{"formula": "RbSrRuO4", "sg": "P4/nmm", "xc": "DFT (r2SCAN)", "magnetic moment per atom [μB/atom]": 0.00}
{"formula": "LaSeBr", "sg": "P4/nmm", "xc": "r2SCAN+rVV10", "magnetic moment per atom [μB/atom]": 0.00}